* InGaZnO4 (amorphous, quench rate = 270 K/ps), In atom (bonded to 5 O; 3.51 Å from the defect) at an O vacancy (charge +2; the missing O was bonded to 2 In and 2 Zn; nearest metals In at 2.4 Å, Zn at 2.4 Å, In at 2.4 Å, Zn at 2.5 Å and Zn at 3.2 Å): r2SCAN meta-GGA (remark: such values missed their lab check, which had only other elements; a learned potential made the glass) ¹¹⁵In quadrupolar coupling constant C_Q -327 MHz, electric field gradient asymmetry parameter 0.81
* α-cristobalite SiO2(101) slab with a surface F density of 4.9 atoms/nm², surface F atom (bonded to Si; 0.5 Å below the surface's top heavy atom; one of 4 alike): HSE06 ΔSCF on r2SCAN+rVV10 geometries (remark: its lab check passed, but had no case like this) F 1s photoelectron peak position on a vacuum-referenced binding-energy scale calibrated with one experimental line 693.34 eV
* amorphous Al2O3 with a surface fluorine density of 7.2 nm⁻², Cl atom (bonded to B) of intact adsorbed BCl3, coverage 0.90 per nm²: r2SCAN on r2SCAN+rVV10 geometries (remark: one small patch, and a learned potential made the glass; the surface is metastable, as it has a lower form; partly dissociated, with a bond stretched by over 18%; at best metastable, as a reacted form is lower; a bond of the surface opens) ground-state Bader charge of Cl -0.70 e, Q_Bader of Cl (final state, incl. core-hole charge) 0.06 e, Bader electrons gained by the adsorbate upon core-hole creation (overestimates the charge transfer) 0.11
* formation of one gas-phase Zn2Cl4 molecule from 2 formula units of solid ZnCl2, layered structure, space group P42/nmc, 2 formula units per primitive cell: rev-vdW-DF2 (remark: this method missed its lab check on differences between like compounds; probably too high, as the crystal has no thermal expansion or disorder) S_gas − S_solid at 298 K and 1 bar 216 J/(mol K)